| crystal | case | method | remark | binding energy Eb of the ruthenium 3d5/2 level with respect to the Fermi energy after calibration to one experimental line [eV] | EB(Ru 3d5/2) − EB(substrate Ru 3d5/2) [eV] |
|---|---|---|---|---|---|
| adsorbate-free Ru(0001) | surface Ru atom (bonded to 9 Ru, and to Sn of the adsorbate; level with the adsorbate-free surface's top heavy atom; one of 2 alike) beside reacted SnCl4 (split into Sn (on Ru) and 4 × Cl (on Ru)), coverage 0.99 per nm² | RPBE ΔSCF on r2SCAN+rVV10 geometries | its lab check passed, but had no case like this; other products may be lower | 279.48 | -0.51 |